First-principles data

Within r²SCAN+rVV10, Mg_4/m-HfO$_2$($\bar{1}$11) (clean surface) (lowest-energy 3D or upright configuration) is found to have a minimum Mg-Mg interatomic distance in the cluster of 2.87 Å, a shortest distance to a surface O atom of 1.96 Å, a net Hirshfeld spin moment of the cluster of 0.0 μB and a cluster/support interaction energy with the isolated cluster kept at its adsorbed geometry (positive for attraction) of 3.41 eV.